Calculated properties

ωB97X-D3(BJ) gives the gas-phase reaction MoCl5 + SiH3OH → Mo(OSiH3)Cl4 + HCl (second reactant: a molecular model of a lone silanol, in its smallest model; surface modeled: silica) a Mo–O internuclear separation for the new bond in the first-listed product of 1.77 Å, a Mayer bond order between the newly bonded Mo and O atoms in the first product of 1.13, a Hirshfeld partial charge on the Mo atom of the first product of 0.74 e, a H-Cl distance (new bond, second product) of 1.28 Å and a Mayer bond index for the H-Cl bond formed in the second product of 0.99. r2SCAN on HSE06 geometries predicts that Cl on O's site next to Hf on Zr's site in monoclinic ZrO2 (P21/c) (charge 0, spin 1/2, on the O site with 3 Zr at a mean 2.09 Å, about C1 symmetry, nucleus: Zr with 6 O at 2.10 to 2.27 Å and 1 Cl at 2.44 Å, with the most spin) (remark: hardly checked against measurements for such a metal; much of the isotropic part may be the PAW potential's error; the isotropic part is numerically unsure by about 3 MHz; the orbital term is left out, and may be large; the isotropic part lacks core polarization; in a test radical the isotropic part was over 25% off the all-electron value) has an isotropic component of the ⁹¹Zr hyperfine tensor of 48.8 MHz. optB88-vdW on rev-vdW-DF2 geometries gives an ordered monolayer of the phosphonic acid C11H25O3P (R-PO(OH)2 → RPO3H* + ½ H2, R = undecyl) on bare Al(111) (3.63 molecules per nm², 1 per cell) (remark: not checked against measurements; a thicker slab binds a little more weakly) a monolayer formation energy per molecule from the uncoated substrate and the vapor (negative values favorable) of -3.87 eV. r2SCAN+rVV10 predicts that the band of the symmetric C-H stretch of CH2 bonded to C and N (the lower in wavenumber of 2 such; one mode per cell) at the reacting site before the step (O)2Hf(NEtMe)2* + H2O → (O)2Hf(NEtMe)(OH)* + HNEtMe (earlier: Hf(NEtMe)4 binds at O-H and loses NEtMe as HNEtMe, then the grafted group loses NEtMe as HNEtMe to another O-H) on OH-terminated amorphous SiO$_2$ (4.1 OH nm⁻²) (1.5 nm² cell) (remark: such values missed their lab check in r2SCAN+rVV10; one small patch, and a learned potential made the glass) has a harmonic vibrational wavenumber ν̃ of 2926 cm-1, an anharmonic wavenumber estimated from a Morse potential of 2787 cm-1 and a harmonic frequency of the deuterated isotopologue (D replacing H) of 2126 cm-1. r2SCAN on HSE06 geometries gives a complex of Fe incorporated on the Ga sublattice and Li incorporated on the Ga sublattice in β-gallia (charge +1, spin 3, on the Ga site with 4 O at a mean 1.84 Å and the Ga site with 6 O at a mean 2.00 Å, about C1 symmetry, nucleus: O with 2 Ga at 1.82 to 1.96 Å and 1 Fe at 1.97 Å, 1.97 Å from the atom with the most spin) (remark: in a test radical the isotropic part was over 25% off the all-electron value) a ¹⁷O A$_{iso}$ of -14.3 MHz and a ¹⁷O anisotropic hfi parameter (A∥ − a)/2 of -1.93 MHz. RPBE on r2SCAN geometries predicts that Co diffusion via vacancies in ruthenium monosilicide (#221) (on Si's site, paired with a vacancy of Si) (remark: not checked against measurements; a structure wasn't relaxed in its final electronic state; may not be converged with the cell's size) has a binding energy of the solute–vacancy pair (positive values mean binding) of 0.08 eV. HSE06 on r2SCAN geometries predicts that a Zn atom (bonded to 4 O; 2.37 Å from the defect) at an O vacancy holding two H (charge +2; as one H on metal and a hydroxyl; the missing O was bonded to 2 Ga and 1 Zn; nearest metals Ga at 1.7 Å, Zn at 2.0 Å, Ga at 2.9 Å, Zn at 3.0 Å and Ga at 3.3 Å) in amorphous Ga-Zn oxide (Ga:Zn = 1:5) (remark: such values missed their lab check; a learned potential made the glass) has a C_Q(⁶⁷Zn) of -28.7 MHz. r2SCAN meta-GGA gives Mn incorporated on the Al sublattice in nickel monoaluminide (#221) (CsCl type structure, 108-site supercell) a μ(Mn) of 3.78 μB. HSE06 hybrid DFT predicts that Os on C's site in C (Fd-3m) (charge +1, spin 1/2, about D2d symmetry, nucleus: C with 4 C at 1.51 to 1.56 Å, 2.59 Å from the atom with the most spin, mean of 8 alike) has an isotropic ¹³C hyperfine coupling constant of 8.60 MHz, an axial component b of the carbon-13 hyperfine tensor (A∥ = a + 2b) of 1.56 MHz, a site spin magnetisation (Voronoi-cell integration) of 0.008 electrons, a s-orbital spin population in the atom's PAW sphere of 0.001 electrons and a PAW-sphere p spin population of the atom of 0.004 electrons. HSE06 hybrid DFT predicts that Sc incorporated on the Al sublattice in alpha-aluminium oxide (#167) (in its lowest form at each charge) (remark: not checked against measurements) has a V$_{rel}$ (q = 0) of 7.8 Å^3, a slope of the defect formation energy versus biaxial strain in the (001) plane (tensile positive) for charge state 0 of -220 meV/% and a strain coefficient of the formation energy for uniaxial stress along [100], tension positive, charge state q = 0 of -77 meV/%. HSE06 hybrid DFT predicts that a complex of S incorporated on the N sublattice and a N vacancy defect in wurtzite gallium(III) nitride (net spin 0 μB at charge +2 and 1 μB at charge +1) (remark: the pair isn't bound at some charges) has a generalized coordinate change ΔQ, charge states +2/+1 of 3.14 amu^½ Å and a ΔR$_{max}$ between charge states +2 and +1 of 0.22 Å. DD-RSH-CAM predicts that C incorporated on the N sublattice in Al$_7$GaN$_8$ (#8) (an ordered alloy, on the 2a site with 3 Al + 1 Ga neighbours at a mean 1.91 Å) (remark: a charge may not be stable; this method missed its lab check) has a (4+/3+) thermodynamic transition level above the valence band edge of 0.63 eV and a (4+/3+) thermodynamic transition level below the conduction band edge of 5.35 eV. RPBE ΔSCF on r2SCAN+rVV10 geometries predicts that a surface Co atom (bonded to 9 Co, and to Ta of the adsorbate; 0.2 Å below the adsorbate-free surface's top heavy atom) beside the adsorbed product of the step TaCl5 → TaCl4* + Cl* on bare Co(0001) (coverage 1.19 per nm²) (remark: its lab check passed, but had no case like this; the product may have lower forms; about the mean of a spin-split line) has a Co 2p3/2 relative binding energy (substrate line set to zero) of 0.32 eV. rev-vdW-DF2 predicts that the elementary step SiH$_2$Cl$_2$* → SiHCl$_2$* + H* on the Co/Si-terminated CoSi(100) surface precovered by 3.2 Me-amd nm⁻² (1.56 nm² cell, Me-amd: N,N'-dimethylacetamidinate) (remark: this method missed its lab check on clean surfaces' barriers; the layer has a lower arrangement that the search missed; only an estimate, as no saddle converged; it binds differently on the clean surface; the clean surface's cell may differ in width; the top lies below the separated reactants or products) has an E$_{TS}$(covered) − E$_{TS}$(clean), both relative to the gas phase of 0.87 eV. r2SCAN meta-GGA predicts that interstitial I ($\mathrm{I_{i}}$) diffusion in titanium monocarbide (#225) (at rest I takes a site of C and pushes that atom out, at the highest saddle for diffusion in three dimensions, I next to 4 Ti and 4 C, host Ti/C displaced off the lattice sites) has a partial charge on iodine from Bader analysis of -0.47 e and a volume of the I atom's Bader basin of 22.3 Å^3. LAK on r2SCAN geometries gives a Zn atom (bonded to 5 O; to 4 O without the defect; 3.53 Å from the defect) at an O vacancy holding one H (charge +1; as H on metal; the missing O was bonded to 2 Ga and 1 Zn; nearest metals Ga at 1.8 Å, Zn at 2.0 Å, Ga at 2.8 Å, Zn at 3.3 Å and Ga at 3.5 Å) in In-Ga-Zn oxide (amorphous, 1:3:2 metal atomic ratio) (remark: such values missed their lab check; a learned potential made the glass; includes a lasting rearrangement of the glass) a C_Q(⁶⁷Zn) of -17.7 MHz.